Formula, System, Method, Remark, Result
amorphous Si3N4 with surface densities of 4.3 NH2 and 4.3 NH per nm², "reaction N-H* + HfCpCl3 → N-Hf(C5H5)Cl2* + HCl (HfCpCl3 = trichloro(cyclopentadienyl)hafnium) at a full inhibitor layer of acetylacetone (enol) (bound by Hacac + NH2* → C5H7O2* + NH3; 3.4 per nm²), less one molecule per cell,, A = 1.16 nm² per cell", optB88-vdW//r2SCAN+rVV10, "not checked against measurements; from a constrained structure, not a true saddle; its edge-sharing tetrahedra may be unusually reactive; one patch of a glass that a learned potential made; the slab has a lower form", "TS energy relative to separated reactants 1.11 eV; surface reaction barrier starting from the adsorbed state 2.24 eV; shift of the transition-state energy by the inhibitor, inhibited less uninhibited surface, each at its best site 1.76 eV"
clean Ru(0001) surface, "reaction Ru(acac)2(CO)2 → Ru(acac)2(CO)* + CO* (Ru(acac)2(CO)2 = bis(acetylacetonato)dicarbonylruthenium) at a full inhibitor layer of aniline (bound by aniline → C6H6N* + ½ H2; 1.9 per nm²), A = 1.57 nm² per cell", optB88-vdW//r2SCAN+rVV10, not checked against measurements, "TS energy relative to separated reactants -1.86 eV; surface reaction barrier starting from the adsorbed state 0.19 eV; shift of the transition-state energy by the inhibitor, inhibited less uninhibited surface, each at its best site 1.01 eV; reaction energy with the products still adsorbed, referenced to the separated reactants -2.10 eV"